Computed values

Calculations on an O atom (bonded to 3 Ga; 2.92 Å from the defect) at an O vacancy (charge 0; the missing O was bonded to 2 In and 1 Ga; nearest metals Ga at 1.5 Å, In at 2.4 Å, In at 2.5 Å, Zn at 2.9 Å and Ga at 2.9 Å) in a-InGaZnO (In:Ga:Zn = 2:3:1) with HSE06 on r²SCAN geometries (remark: such values missed their lab check; a learned potential made the glass) yield an oxygen-17 quadrupolar coupling C_Q of 5.42 MHz.

With HSE06 on r²SCAN geometries, we obtain for an O atom (bonded to 3 Ga; to 4 Ga without the defect; 2.64 Å from the defect) at an O vacancy with one H 2.8 Å away (charge -1; as H on metal; the missing O was bonded to 3 Ga; the metals nearest to the vacant site are Ga at 1.5 Å, Ga at 1.6 Å, Ga at 2.3 Å, Ga at 2.9 Å and Ga at 3.1 Å) in amorphous Ga-Zn mixed oxide with a molar Ga-to-Zn ratio of 5:1 (remark: such values missed their lab check; a learned potential made the glass; metals trap two of the electrons) an oxygen-17 quadrupolar coupling C_Q of 3.47 MHz.

With r2SCAN, we obtain for an O atom (neighbours Ga at 1.75 Å (which has 4 O), Ga at 1.80 Å (4 O); 2.48 Å from the defect) at an O vacancy holding two H (charge 0; as two H on metals; the missing O was bonded to 3 Ga; nearest metals Ga at 1.9 Å, Ga at 2.2 Å, Ga at 2.6 Å, Ga at 2.7 Å and Ga at 2.9 Å) in Ga2O3 with an amorphous structure (remark: such values missed their lab check; a learned potential made the glass) an oxygen-17 quadrupolar coupling C_Q of -6.61 MHz and a quadrupole asymmetry parameter η of 0.74.

With LAK on r²SCAN geometries, we obtain for an O atom (bonded to 2 In and 2 Zn at 1.98 to 2.35 Å) in amorphous In-Zn mixed oxide with a molar In-to-Zn ratio of 1:2 (undefected host, quenched structure no. 3) (remark: such values missed their lab check; a learned potential made the glass) an oxygen-17 quadrupolar coupling C_Q of 2.39 MHz.

With r2SCAN, we obtain for an O atom (bonded to 1 Ga and 2 Zn; 3.89 Å from the defect) at interstitial H (charge -1; as a hydroxyl; nearest metals Zn at 2.5 Å, Ga at 2.5 Å, Zn at 2.6 Å, Ga at 2.7 Å and Zn at 2.8 Å) in amorphous In-Ga-Zn oxide (In:Ga:Zn = 1:1:2) (remark: such values missed their lab check; a learned potential made the glass; metals trap two of the electrons, and in HSE06 such forms are almost never as stable as charge +1; includes a lasting rearrangement of the glass) an oxygen-17 quadrupolar coupling C_Q of 4.24 MHz and a quadrupole asymmetry parameter η of 0.84.

With LAK on r²SCAN geometries, we obtain for an O atom (bonded to 1 In and 3 Ga; 2.41 Å from the defect) at an O vacancy (charge +2; the missing O was bonded to 1 In and 2 Ga; nearest metals Ga at 2.1 Å, Ga at 2.2 Å, In at 2.8 Å, In at 3.4 Å and In at 3.5 Å) in amorphous In-Ga-Zn oxide (In:Ga:Zn = 3:1:1) (remark: such values missed their lab check; a learned potential made the glass) an oxygen-17 quadrupolar coupling C_Q of -3.23 MHz.

Calculations on an O atom (bonded to 2 In and 1 Ga at 1.79 to 2.11 Å) in amorphous In-Ga mixed oxide with a molar In-to-Ga ratio of 1:2 (undefected host, quenched structure no. 5) with r²SCAN with semicore states (remark: such values missed their lab check; a learned potential made the glass) yield an oxygen-17 quadrupolar coupling C_Q of 3.68 MHz.

With HSE06 on r²SCAN geometries, we obtain for an O atom (bonded to 3 In and 1 Ga; 3.87 Å from the defect) at an O vacancy (charge +2; the missing O was bonded to 2 In, 1 Ga and 1 Zn; nearest metals In at 2.0 Å, Ga at 2.1 Å, In at 2.6 Å, Zn at 2.8 Å and Zn at 3.2 Å) in a-InGaZnO (In:Ga:Zn = 3:1:2) (remark: such values missed their lab check; a learned potential made the glass; includes a lasting rearrangement of the glass; the sign means little, as η is near 1) an oxygen-17 quadrupolar coupling C_Q of 3.26 MHz.

With r²SCAN with semicore states, we obtain for an O atom (bonded to 1 Ga and 2 Zn at 1.84 to 1.92 Å) in a-InGaZnO (In:Ga:Zn = 1:2:1) (undefected host, quenched structure no. 8) (remark: such values missed their lab check; a learned potential made the glass) an oxygen-17 quadrupolar coupling C_Q of 4.76 MHz.

With LAK on r²SCAN geometries, we obtain for an O atom (bonded to 2 Ga and 2 Zn; to 2 Ga and 1 Zn without the defect; 3.88 Å from the defect) at interstitial H (charge +1; as a hydroxyl; nearest metals Ga at 2.3 Å, Zn at 2.4 Å, Zn at 2.5 Å, Zn at 2.7 Å and Ga at 2.9 Å) in a-InGaZnO (In:Ga:Zn = 1:3:2) (remark: such values missed their lab check; a learned potential made the glass; includes a lasting rearrangement of the glass) an oxygen-17 quadrupolar coupling C_Q of 2.13 MHz.

With r²SCAN with semicore states, we obtain for an O atom (bonded to 1 Ga and 3 Zn at 1.82 to 2.23 Å) in a-InGaZnO (In:Ga:Zn = 2:1:3) (undefected host, quenched structure no. 5) (remark: such values missed their lab check; a learned potential made the glass) an oxygen-17 quadrupolar coupling C_Q of -2.46 MHz.

With r2SCAN, we obtain for an O atom (bonded to 2 In and 2 Ga; 3.75 Å from the defect) at interstitial H (charge +1; as a hydroxyl; nearest metals In at 2.5 Å, In at 2.7 Å, Ga at 2.7 Å, In at 2.7 Å and In at 2.9 Å) in amorphous In-Ga mixed oxide with a molar In-to-Ga ratio of 2:1 (remark: such values missed their lab check; a learned potential made the glass) an oxygen-17 quadrupolar coupling C_Q of 1.48 MHz and a quadrupole asymmetry parameter η of 0.33.

With LAK on r²SCAN geometries, we obtain for an O atom (bonded to 2 In and 2 Zn; 2.39 Å from the defect) at an O vacancy with one H 4.2 Å away (charge +1; as H on metal; the missing O was bonded to 3 In and 1 Zn; the metals nearest to the vacant site are In at 2.0 Å, In at 2.3 Å, In at 2.5 Å, Zn at 2.6 Å and Zn at 2.6 Å) in amorphous In-Zn mixed oxide with a molar In-to-Zn ratio of 1:1 (remark: such values missed their lab check; a learned potential made the glass) an oxygen-17 quadrupolar coupling C_Q of 1.15 MHz.

Calculations on an O atom (bonded to 3 In; 3.11 Å from the defect) at an O vacancy holding two H (charge 0; as two H on metals; the missing O was bonded to 2 In and 1 Zn; nearest metals Zn at 1.9 Å, In at 2.2 Å, In at 2.4 Å, Zn at 3.2 Å and In at 3.4 Å) in amorphous In-Zn oxide (In:Zn = 5:1) with HSE06 on r²SCAN geometries (remark: such values missed their lab check; a learned potential made the glass; the structure isn't a minimum in HSE06) yield an oxygen-17 quadrupolar coupling C_Q of 4.36 MHz.

With LAK on r²SCAN geometries, we obtain for an O atom (bonded to 1 In and 2 Ga; 3.98 Å from the defect) at interstitial H (charge -1; as H on metal; nearest metals In at 1.8 Å, In at 3.0 Å, Ga at 3.1 Å, Ga at 3.2 Å and Ga at 3.2 Å) in amorphous In-Ga-Zn oxide (In:Ga:Zn = 1:4:1) (remark: such values missed their lab check; a learned potential made the glass; usually not the lowest form at this charge; includes a lasting rearrangement of the glass) an oxygen-17 quadrupolar coupling C_Q of 6.28 MHz.

Calculations on an O atom (bonded to 1 In, 1 Ga and 1 Zn at 1.85 to 2.11 Å) in a-InGaZnO (In:Ga:Zn = 1:1:4) (undefected host, quenched structure no. 5) with r²SCAN with semicore states (remark: such values missed their lab check; a learned potential made the glass) yield an oxygen-17 quadrupolar coupling C_Q of 4.81 MHz.